Calculated properties

(100)-oriented Si0.5Ge0.5 (2×1 surface reconstruction, termination of 1 Cl/dimer atom), one impact of a neutral 50 eV Ar atom, incident at 75° from the normal, on a line that passes 1.85 Å from Cl 1.9 Å above the top and 1.08 Å from Cl 2.0 Å above the top, slab at 0 K, at the moment of the greatest force on the projectile by r2SCAN molecular dynamics (remark: one trajectory, not a mean) → projectile force F_proj 16.5 eV/Å, internuclear distance between the projectile and the closest Cl atom 1.87 Å, depth of the projectile relative to the highest host atom (positive below, negative above) -2.86 Å, kinetic energy (KE) of the impinging particle 40.54 eV
pristine Mo(110), one impact of a neutral 25 eV Xe atom, at normal incidence, aiming point 0.1 Å from the highest Mo atom, line of incidence 0.10 Å from surface Mo and 1.47 Å from Mo at a depth of 2.1 Å, substrate at 0 K, when the force on the projectile peaks by r2SCAN molecular dynamics (remark: one trajectory, not a mean) → projectile force F_proj 42.9 eV/Å, internuclear distance between the projectile and the closest Mo atom 1.86 Å, depth of the projectile relative to the highest host atom (positive below, negative above) -1.66 Å
H-terminated Si(100)-(2×1) (one H per dimer atom), one impact of a neutral 25 eV Kr atom, perpendicular incidence, target point 0.1 Å from the highest Si, line 0.58 Å from H lying 1.4 Å above the top and 0.10 Å from Si lying at the top, substrate at 0 K, snapshot at the projectile's force maximum by r2SCAN molecular dynamics (remark: one trajectory, not a mean) → projectile force F_proj 17.9 eV/Å, internuclear distance between the projectile and the closest Si atom 1.83 Å, depth of the projectile relative to the highest host atom (positive below, negative above) -1.27 Å, kinetic energy (KE) of the impinging particle 11.03 eV